First-principles data

compound; system; functional; remark; substrate workfunction (WF) before SAM deposition [eV]
pristine Co(0001); ordered monolayer of the phosphonic acid C12H27O3P (R-PO(OH)2 → RPO3H* + ½ H2, R = dodecyl), 4.76 molecules per square nanometre, with 1 in the computational cell; optB88-vdW on rev-vdW-DF2 geometries; "not checked against measurements; noisy by about 0.05 eV"; 5.24
pristine Mo(110); ordered monolayer of the thiol C18H38S (R-SH → RS* + ½ H2, R = octadecyl), 3.58 molecules per square nanometre, with 1 in the computational cell; optB88-vdW on rev-vdW-DF2 geometries; "not checked against measurements; noisy by about 0.05 eV"; 4.85
pristine Cu(111); ordered monolayer of the carboxylic acid C13H23F3O2 (R-COOH → RCOO* + ½ H2, R = 12,12,12-trifluorododecyl), 3.04 molecules per square nanometre, with 1 in the computational cell; optB88-vdW on rev-vdW-DF2 geometries; "not checked against measurements; noisy by about 0.05 eV"; 5.06
pristine Ir(111); ordered monolayer of the thiol C12H26S (R-SH → RS* + ½ H2, R = dodecyl), 5.24 molecules per square nanometre, with 1 in the computational cell; BEEF-vdW on rev-vdW-DF2 geometries; not checked against measurements; 5.72
pristine W(110); ordered monolayer of the thiol C11H24S (R-SH → RS* + ½ H2, R = undecyl), 4.04 molecules per square nanometre, with 2 in the computational cell; optB88-vdW on rev-vdW-DF2 geometries; "not checked against measurements; noisy by about 0.05 eV"; 5.07
bare Ta(110); ordered monolayer of the thiol C6H6S (R-SH → RS* + ½ H2, R = phenyl), 4.35 molecules per nm², 2 per cell; optB88-vdW on rev-vdW-DF2 geometries; "not checked against measurements; noisy by about 0.05 eV"; 5.00
bare (100)-oriented TiN surface; ordered monolayer of the alkyne C14H26 (R-C≡CH → RCC* + ½ H2, R = dodecyl), 3.74 molecules per square nanometre, with 1 in the computational cell; optB88-vdW on rev-vdW-DF2 geometries; "not checked against measurements; noisy by about 0.05 eV"; 3.20
pristine Rh(111); ordered monolayer of the thiol C12H26S (R-SH → RS* + ½ H2, R = dodecyl), 5.36 molecules per square nanometre, with 1 in the computational cell; optB88-vdW on rev-vdW-DF2 geometries; "not checked against measurements; noisy by about 0.05 eV"; 5.47
pristine Au(111); ordered monolayer of the thiol C6HF5S (R-SH → RS* + ½ H2, R = pentafluorophenyl), 3.92 molecules per square nanometre, with 2 in the computational cell; rev-vdW-DF2; "not checked against measurements; without the herringbone reconstruction"; 5.50